DFT results

A Cu-on-Ga substitution in zincblende GaP (in the growth that favours it most, with chemical potentials relative to the elements of -0.08 eV for Cu and -0.84 eV for Ga) was studied in r2SCAN with HSE06 band edges (remark: not checked against measurements), where its formation energy at the VBM for charge state 0 equals 1.76 eV, its formation energy at the VBM for charge state -1 equals 1.98 eV, its formation energy at the VBM for charge state -2 equals 3.00 eV and its formation energy with the Fermi level at midgap equals 0.74 eV. Within r2SCAN+rVV10 with HSE06 band edges, a B-on-S substitution in 2H-WS₂ (P6₃/mmc, No. 194) (in the growth that favours it most, with chemical potentials relative to the elements of -0.2 eV for B and -1.02 eV for S) (remark: not converged with the cell's size; not checked against measurements) is found to have a formation energy at the VBM for charge state 0 of 3.38 eV. An O-on-Se substitution in cadmoselite (CdSe) (in the growth that favours it most, with chemical potentials relative to the elements of -2.63 eV for O and -1.45 eV for Se) was studied in r2SCAN+rVV10 with HSE06 band edges (remark: not checked against measurements), where its formation energy at the VBM for charge state 0 equals 0.79 eV and its formation energy with the Fermi level at midgap equals 0.79 eV. Re on Ge's site in diamond-cubic Ge (Fd-3m) (in the growth that favours it most, with chemical potentials relative to the elements of 0 eV for Re and 0 eV for Ge) was studied in r2SCAN with HSE06 band edges (remark: an unsure finite-size correction; not checked against measurements), where its formation energy at the VBM for charge state -1 equals 3.05 eV, its formation energy at the VBM for charge state -2 equals 4.06 eV, its formation energy at the VBM for charge state -3 equals 5.22 eV and its formation energy with the Fermi level at midgap equals 2.67 eV. Within r2SCAN with HSE06 band edges, a Mo-on-Al substitution in Al₂MgO₄ spinel (Fd3̄m, No. 227) (in the growth that favours it most, with chemical potentials relative to the elements of 0 eV for Mo and -3.48 eV for Al) (remark: an unsure finite-size correction; not checked against measurements) is found to have a formation energy at the VBM for charge state +3 of -5.57 eV. Within r2SCAN+rVV10 with HSE06 band edges, C on Sb's site in zinc-blende GaSb (F-43m) (in the growth that favours it most, with chemical potentials relative to the elements of 0 eV for C and -0.42 eV for Sb) (remark: an unsure finite-size correction; not checked against measurements) is found to have a formation energy at the VBM for charge state -1 of 2.52 eV and a formation energy with the Fermi level at midgap of 2.08 eV. Within r2SCAN with HSE06 band edges, interstitial Ru in YAl3N4 (Cm) (an ordered alloy, in the growth that favours it most, with chemical potentials relative to the elements of 0 eV for Ru) (remark: a lower state may be missing; an unsure finite-size correction; not checked against measurements) is found to have a formation energy at the VBM for charge state +5 of -2.21 eV and a formation energy at the VBM for charge state +3 of -1.47 eV. Interstitial Li in zinc-blende InAs (F-43m) (in the growth that favours it most, with chemical potentials relative to the elements of -0.92 eV for Li) was studied in r2SCAN+rVV10 with HSE06 band edges + a hydrogenic model with r2SCAN's band mass (remark: a lower state may be missing; not checked against measurements), where its formation energy at the VBM for charge state 0 equals -0.08 eV. Within r2SCAN+rVV10 with HSE06 band edges, an interstitial Ta atom in 2H-MoSe₂ (in the growth that favours it most, with chemical potentials relative to the elements of -0.58 eV for Ta) (remark: a lower state may be missing; not checked against measurements) is found to have a formation energy at the VBM for charge state -3 of 9.36 eV and a formation energy with the Fermi level at midgap of 4.65 eV. Within r2SCAN with HSE06 band edges, a Ru-on-Y substitution in cubic Y₂O₃ (Ia3̄, No. 206) (on the 8a site with 6 O neighbours at a mean 2.28 Å, in the growth that favours it most, with chemical potentials relative to the elements of 0 eV for Ru and -6.8 eV for Y) (remark: not converged with the cell's size; not checked against measurements) is found to have a formation energy at the VBM for charge state +3 of -3.85 eV. Within r2SCAN+rVV10 with HSE06 band edges, Cr on Zn's site in ZnTe (F-43m) (in the growth that favours it most, with chemical potentials relative to the elements of 0 eV for Cr and -0.26 eV for Zn) (remark: a lower state may be missing; the defect may not keep this charge in a larger cell; not checked against measurements) is found to have a formation energy at the VBM for charge state +2 of 1.08 eV. Within r2SCAN+rVV10 with HSE06 band edges + a hydrogenic model with r2SCAN's band mass, a Si-on-Sb substitution in zincblende InSb (F4̄3m, No. 216) (in the growth that favours it most, with chemical potentials relative to the elements of 0 eV for Si and -0.41 eV for Sb) (remark: an unsure finite-size correction; not checked against measurements) is found to have a formation energy at the VBM for charge state 0 of 0.95 eV. Within HSE06, interstitial Si in HfO2 (Pca21) (with the pure elements as reservoirs) (remark: a lower state may be missing; the guest may have taken a host atom's site; not checked against measurements) is found to have a formation energy at the VBM for charge state -4 of 27.12 eV. Na on B's site in BN (F-43m) (in the growth that favours it most, with chemical potentials relative to the elements of -0.07 eV for Na and -1.6 eV for B) was studied in r2SCAN with HSE06 band edges (remark: not converged with the cell's size; not checked against measurements), where its formation energy at the VBM for charge state -2 equals 14.12 eV and its formation energy with the Fermi level at midgap equals 8.34 eV. Within r2SCAN with HSE06 band edges, an interstitial F atom in LiNbO3-type TaLiO₃ (in the growth that favours it most, with chemical potentials relative to the elements of -3.04 eV for F) (remark: a lower state may be missing; the guest may have taken a host atom's site; not checked against measurements) is found to have a formation energy at the VBM for charge state +3 of -2.14 eV, a formation energy at the VBM for charge state +2 of -0.91 eV and a formation energy at the VBM for charge state +1 of 0.58 eV. A C-on-N substitution in β-Si₃N₄ (on the 2c site with 3 Si neighbours at a mean 1.73 Å, in the growth that favours it most, with chemical potentials relative to the elements of 0 eV for C and -1.79 eV for N) was studied in r2SCAN with HSE06 band edges (remark: not checked against measurements), where its formation energy at the VBM for charge state +1 equals 0.84 eV, its formation energy at the VBM for charge state 0 equals 1.79 eV, its formation energy at the VBM for charge state -1 equals 4.43 eV and its formation energy with the Fermi level at midgap equals 1.55 eV.